Calculated properties

## Pt₂BiSe₃ [R-3m], V_Bi[0], 48-atom simulation cell, with respect to the elemental phases
DFT-r2SCAN results
remark: doubtful: it includes the strain energy of another functional's geometry
energy of formation: -0.24 eV

## IrPd₂Te₆ [P-31m], (10-10) surface, 18.5 Å thick film
DFT-HSE06 results
work function Φ: 4.83 eV

## YNb2Al4 [I4/mmm]
DFT-HSE06 results
N(E) within ~0.4 eV of EF: 0.390 states/eV per atom

## CaPd₂Sn [Pmmn]
DFT-r2SCAN results
unit-cell parameter a: 4.602 Å
b lattice parameter: 6.921 Å
lattice parameter c: 5.359 Å